Calculated properties

At the PBEsol+SOC level, BiVF6 (R-3) shows a DOS near E_F (about ±0.2 eV) of 0.911 states/eV per atom, a largest local spin magnetic moment μ_spin of 1.824 μB and a max. abs. orbital moment on a single atom of 0.114 μB.
According to LAK, Pb2SnS3 (P-3m1) has a calculated min. direct gap of 0.829 eV.
According to r²SCAN+rVV10, CoCuAl (I4mm) (at 8 GPa) has a calculated VBM–CBM gap of 0.00 eV.
At the PBEsol+SOC level, SrRuTeO6 (P-31m) (remark: doubtful: it includes the strain energy of another functional's geometry) shows an E − E(P312 ordering) of 108.4 meV per atom.
According to DFT-r2SCAN, MgLa2SiO6 (R-3) has an orientationally averaged effective hole mass (harmonic average) of 1.778 m₀.
According to DFT-PBEsol, Sn9Si7 (P3m1) (-1.5% biaxial strain in the (0001) plane) has a DOS near E_F (about ±0.4 eV) of 0.201 states/eV per atom, an energy relative to the unstrained structure of 4.452 meV per atom and a ⟨σ_∥⟩ (tension positive) of -1.744 GPa.
According to DFT-PBEsol, chromium(II) sulfide (CrS) (P63/mmc) (remark: not the ground state) has a DOS near E_F (about ±0.2 eV) of 0.731 states/eV per atom, an average v_F of 3.170 10⁵ m/s, a near-E_F spin polarization of -0.66 %, a Voigt–Reuss–Hill shear modulus of 75.92 GPa, an isotropic Young's modulus in the Voigt–Reuss–Hill (VRH) scheme of 178.7 GPa and a C11 of 153.5 GPa.
According to rMS-RPBEl, Fe8Al2Si (C2/m) (spin polarization neglected) has a DOS near E_F (about ±0.4 eV) of 1.331 states/eV per atom.
At the DFT (LDA) level, Hf2FeIr3 (Cmmm) ([001] axis strained uniaxially by -0.75%) shows a magnetization M of 0.32 μB per atom.
According to DFT-PBEsol, FeSc2Si2 (P4/mbm) (on the lattice of FeTi2Si2) has an avg. NN distance r_NN of 2.384 Å and an average Sc-site bond length (15 nearest neighbors) of 2.846 Å.
According to BEEF-vdW, ruthenium tetroxide (RuO4) (C2/c) has a CBM effective mass of 2.93 m₀.
At the B3PW91 level, half-Heusler TiPtGe shows a calculated VBM–CBM gap of 2.05 eV.
According to BEEF-vdW, Sc4FePd (P4/mmm) has a power reflection coefficient at 589 nm of 48.18 %, an optical constant n at 589 nm of 2.592, an Im(ñ) at 589 nm of 2.666, an optical constant n at 193 nm of 0.662 and an Im(ñ) at 193 nm of 1.841.
According to GAM, CsRbIrCl4Br2 (I-4m2) ((001) biaxial strain, ε = +1.2%) has a magnetization M of 0.11 μB per atom.
According to HSE06+D3(BJ), SnPt2S2Se4 (P3m1) (uniaxial ε_[0001] = +1.5%, ε_⊥ = 0) has a DOS near E_F (about ±0.2 eV) of 0.046 states/eV per atom, an energy relative to the unstrained structure of 0.516 meV per atom and a σ_uniaxial (tensile > 0) of 0.576 GPa.
At the G0W0+BSE level, tantalum pentoxide (Ta2O5) (C2/m) (uniaxial ε_[001] = +2.4%, ε_⊥ = 0) shows an exciton binding energy (lowest direct state) of 0.772 eV, an energy of the lowest optically active exciton of 4.968 eV and a n at 589 nm including e–h interaction of 1.940. When unstrained Ta2O5 (phase not stated) is measured, the refractive index is 2.28 (at 400 nm).
At the HSE06+D3 level, C5H8Te3 (C2/c) (P = 6 GPa) shows a calculated VBM–CBM gap of 0.62 eV.
According to WC, Sr2HfFeO6 (Fm-3m) (remark: doubtful: it includes the strain energy of another functional's geometry) has an E_f of -2.71 eV per atom.
According to mTASK, post-aragonite SrCO3 (Pmmn) (remark: doubtful) has a CBM effective mass of 2.50 m₀.
According to PET-MAD-S 1.6 (machine-learned potential), Mg2Al6N (Fm-3m) (remark: without LO-TO splitting) has a top zone-centre optical mode of 317 cm⁻¹.
At the DFT-PBEsol level, Ni8Al (I4/mmm) shows a DOS near E_F (about ±0.2 eV) of 1.345 states/eV per atom, a near-E_F spin polarization of -55.62 %, a Voigt–Reuss–Hill shear modulus of 100.3 GPa, an isotropic Young's modulus in the Voigt–Reuss–Hill (VRH) scheme of 261.1 GPa, a C11 of 385.0 GPa and a C12 of 92.71 GPa.
According to DFT-r2SCAN, NbMoRuCo (F-43m) (+1.2% uniaxial strain along [111]) has a DOS near E_F (about ±0.2 eV) of 0.892 states/eV per atom, an average v_F of 3.214 10⁵ m/s, a near-E_F spin polarization of 4.70 % and a largest local spin magnetic moment μ_spin of 1.956 μB.
According to DFT-PBEsol, Pd3Pt3Si8 (P2/m) has a calculated VBM–CBM gap of 0.00 eV.
According to DFT-HSE06, BeZnGe2N4 (I-42m) has an E − E(I-4 ordering) of -3.932 meV per atom.